Formula & Space group & Theory & Remark & ΔE$_f$ [eV/atom] & lab value \\
\hline
Ag$_2$GeS$_3$ & Cmc2$_1$ & r2SCAN & doubtful: it includes the strain energy of another functional's geometry & -0.3 & formation enthalpy -198 kJ/mol (298 K, EMF) \\
HfTiNbN$_3$ & I4mm & PBEsol & - & -1.7 & - \\
TiWAlSn$_3$ & Cc & PET-OMAD-S (machine-learned potential) & - & 0.0 & - \\
Cd$_5$S$_3$SeTe & R3m & PET-OMat-S (machine-learned potential) & - & -0.6 & - \\